Calculated properties

r2SCAN meta-GGA predicts that a Zn atom (bonded to 4 O; 3.00 Å from the defect) at interstitial H (charge -1; as H on metal; nearest metals Zn at 1.6 Å, Zn at 2.2 Å, Zn at 2.7 Å, In at 2.8 Å and Zn at 3.0 Å) in amorphous In-Zn oxide (In:Zn = 2:1) (remark: such values missed their lab check; a learned potential made the glass; usually not the lowest form at this charge; includes a lasting rearrangement of the glass) has a ⁶⁷Zn quadrupole coupling constant (C_Q) of 22.6 MHz and a quadrupolar asymmetry of 0.34.
HSE06 on r2SCAN geometries predicts that a Zn atom (bonded to 4 O; 2.89 Å from the defect) at an O vacancy with one H 2.2 Å away (charge -1; as H on metal; the missing O was bonded to 1 In, 1 Ga and 2 Zn; the metals nearest to the vacant site are Ga at 1.7 Å, Zn at 1.8 Å, Zn at 2.3 Å, In at 2.4 Å and Zn at 2.9 Å) in a-InGaZnO4 obtained at a quenching rate of 3 K ps⁻¹ (remark: such values missed their lab check; a learned potential made the glass; metals trap two of the electrons, and in HSE06 such forms are almost never as stable as charge +1) has a ⁶⁷Zn quadrupole coupling constant (C_Q) of -21.7 MHz.
LAK on r2SCAN geometries predicts that a Zn atom (bonded to 4 O; 2.35 Å from the defect) at interstitial H (charge -1; as a hydroxyl; nearest metals Zn at 2.4 Å, Zn at 2.4 Å, Zn at 2.4 Å, Zn at 2.6 Å and Zn at 2.7 Å) in amorphous In-Zn oxide (In:Zn = 1:5) (remark: such values missed their lab check; a learned potential made the glass; metals trap two of the electrons, and in HSE06 such forms are almost never as stable as charge +1; includes a lasting rearrangement of the glass; the sign means little, as η is near 1) has a ⁶⁷Zn quadrupole coupling constant (C_Q) of 21.9 MHz.
r2SCAN meta-GGA predicts that a Zn atom (bonded to 4 O; 3.76 Å from the defect) at an O vacancy holding one H (charge +1; as H on metal; the missing O was bonded to 4 Zn; nearest metals Zn at 1.8 Å, Zn at 1.9 Å, Zn at 2.6 Å, Zn at 2.7 Å and Zn at 3.1 Å) in Ga-Zn-O in the amorphous phase (Ga:Zn at. ratio 1:5) (remark: such values missed their lab check; a learned potential made the glass) has a ⁶⁷Zn quadrupole coupling constant (C_Q) of -18.1 MHz and a quadrupolar asymmetry of 0.80.
LAK on r2SCAN geometries gives a Zn atom (bonded to 3 O; to 4 O without the defect; 1.81 Å from the defect) at an O vacancy with one H 2.9 Å away (charge -1; as H on metal; the missing O was bonded to 1 Ga and 2 Zn; the metals nearest to the vacant site are Ga at 1.5 Å, Zn at 1.7 Å, Zn at 1.8 Å, Zn at 2.7 Å and Ga at 3.3 Å) in amorphous In-Ga-Zn-O (In:Ga:Zn = 1:3:6) (remark: such values missed their lab check; a learned potential made the glass; metals trap two of the electrons, and in HSE06 such forms are almost never as stable as charge +1) a ⁶⁷Zn quadrupole coupling constant (C_Q) of -33.9 MHz.
LAK on r2SCAN geometries predicts that a Zn atom (bonded to 4 O at 1.89 to 2.07 Å) in amorphous In-Ga-Zn-O (In:Ga:Zn = 1:1:4) (pristine, quenched model 6) (remark: such values missed their lab check; a learned potential made the glass; the sign means little, as η is near 1) has a ⁶⁷Zn quadrupole coupling constant (C_Q) of 22.8 MHz.
HSE06 on r2SCAN geometries gives a Zn atom (bonded to 4 O; 2.46 Å from the defect) at interstitial H (charge -1; as a hydroxyl; nearest metals Zn at 2.5 Å, Ga at 2.5 Å, Zn at 2.5 Å, Ga at 2.6 Å and Ga at 3.0 Å) in Ga-Zn-O in the amorphous phase (Ga:Zn at. ratio 1:1) (remark: such values missed their lab check; a learned potential made the glass; metals trap two of the electrons; includes a lasting rearrangement of the glass; the sign means little, as η is near 1) a ⁶⁷Zn quadrupole coupling constant (C_Q) of 22.6 MHz.
r2SCAN with semicore states gives a Zn atom (bonded to 4 O at 1.92 to 2.11 Å) in Ga-Zn-O in the amorphous phase (Ga:Zn at. ratio 1:2) (pristine, quenched model 6) (remark: such values missed their lab check; a learned potential made the glass) a ⁶⁷Zn quadrupole coupling constant (C_Q) of -19.2 MHz.